Calculated properties

AgBiPCl, free-standing 2D crystal, -1% biaxial strain in its plane; GGA-PBEsol (remark: doubtful); work function: 3.88 eV
PdNiGe (space group P3m1, trigonal); GGA-PBE; lattice constant a: 4.068 Å; lattice constant c: 5.960 Å; density: 9.245 g/cm³; mean distance to the nearest neighbour: 2.429 Å; shortest distance from Pd to its first shell of neighbours: 2.443 Å; longest distance from Pd to its first shell of neighbours: 3.230 Å; vs experiment: PdNiGe (PbFCl type, P4/nmm): density 9.74 g/cm³ (X-ray density, X-ray diffraction)
monoclinic AlGaO3; GGA-PBEsol; volume: 10.1 Å³/atom
fcc Ir (space group Fm-3m, cubic); GGA-PBE; lattice constant a: 3.872 Å; density: 21.99 g/cm³; mean distance to the nearest neighbour: 2.738 Å; vs experiment: a = 3.839 Å (fcc, synthetic), density 22.4 g/cm³ (from specific gravity)
Ga4Se3S (space group P3m1, trigonal), -1.5% biaxial strain in the (0001) plane; rev-vdW-DF2; hole mass (harmonic mean over directions): 0.286 m_e; energy relative to the unstrained cell: 4.250 meV/atom; mean in-plane stress, positive in tension: -1.813 GPa
ZrO2 (space group Pbcn), on the lattice of TiO2; GLLB-SC (remark: doubtful); hole mass (harmonic mean over directions): 1.368 m_e
TiSiO4 (space group Imm2, orthorhombic); GGA-PBEsol; energy of formation: -2.87 eV/atom
IrCoGeSi (space group P21, monoclinic), +1.5% uniaxial strain along [100]; GGA-PBE; lattice constant a: 4.708 Å; lattice constant b: 4.760 Å; lattice constant c: 4.769 Å; density: 10.94 g/cm³; mean distance to the nearest neighbour: 2.339 Å; shortest distance from Ge to its first shell of neighbours: 2.362 Å
Th2CoN3 (space group Immm, orthorhombic); DFT-LDA; calculated band gap: 0.00 eV
CdMg3S3Te (space group P3m1), +2% biaxial strain in the (0001) plane, other dimensions held; r²SCAN; mean electron mass: 0.24 m_e
InGa5P3As3 (space group Cm), -2.25% biaxial strain in the (001) plane, other dimensions held; r²SCAN; mean electron mass: 0.15 m_e
YLuAl2O6 (space group P-3m1, trigonal), +3.6% uniaxial strain along [0001]; HSE06@PBE; calculated band gap: 5.39 eV
Sr3FeTeO7 (space group I4mm, tetragonal); CHGNet 0.3.0 (machine-learned potential); bulk modulus: 90 GPa
Ga4Te3Se (space group P3m1), +0.75% biaxial strain in the (0001) plane; PBE+D3(BJ); calculated smallest direct gap: 0.245 eV
GeSe, free-standing 2D crystal, +0.75% uniaxial strain along a shortest lattice vector; HSE; ionization energy: 4.48 eV
GeSiO4 (space group Imm2, orthorhombic), at 7.5 GPa; r²SCAN (remark: doubtful); hole mass (harmonic mean over directions): 1.962 m_e
TiRu2NbO8 (space group Cmmm); GGA-PBEsol; density of states within about 0.4 eV of the Fermi level: 0.530 states/eV per atom; spin polarisation near the Fermi level: -13.94 %; largest spin moment on one atom: 0.505 μB
Zr2NTe (space group Pmm2, orthorhombic), -3% biaxial strain in the (100) plane; PET-OMAD-S (machine-learned potential); volume: 17.2 Å³/atom
TiCr2Si6 (space group C222, orthorhombic); SevenNet-l3i5 (machine-learned potential); volume: 12.7 Å³/atom
KLuSn2O6 (space group P4/mmm, tetragonal); HSE06@PBE; calculated smallest direct gap: 3.895 eV
Ho2CrNi2Si5 (space group Ibam, orthorhombic); GGA-PBE; volume: 15.1 Å³/atom
KNbSe3 (space group R3m, rhombohedral); PET-MAD-S 1.6 (machine-learned potential); volume: 27.7 Å³/atom
NaCu2VF7 (space group C2/m); PBE+U; largest spin moment on one atom: 1.900 μB
SnSi3 (space group P3m1, trigonal), at 2 GPa; PET-OMat-S (machine-learned potential); lowest optical phonon at the zone centre (negative if imaginary): 65.48 cm⁻¹
Ga3PAs2 (space group P3m1, trigonal); PBE0; calculated band gap: 2.08 eV
CoPdGe2 (space group P21, monoclinic), -3% biaxial strain in the (001) plane; r²SCAN; density of states within about 0.2 eV of the Fermi level: 0.468 states/eV per atom
Li16Sb2N8O (space group R-3), at 9 GPa; GGA-PBE; hole mass (harmonic mean over directions): 0.836 m_e
Si5CGe4 (space group Imm2, orthorhombic), +1% biaxial strain in the (001) plane; GGA-PBEsol; energy relative to the unstrained cell: 1.938 meV/atom; mean in-plane stress, positive in tension: 1.626 GPa
Co3S4 (space group Fd-3m); RPBE; density of states within about 0.4 eV of the Fermi level: 0.733 states/eV per atom
AgLaNCl (space group R3m), +3% biaxial strain in the (0001) plane, other dimensions held; GGA-PBEsol; calculated band gap: 1.53 eV
SnZr2SiO8 (space group Cmm2, orthorhombic); HSEsol; calculated band gap: 4.46 eV
NaYAsBr (space group P4/mmm); GGA-PBEsol (remark: without LO-TO splitting); top optical phonon: 187 cm-1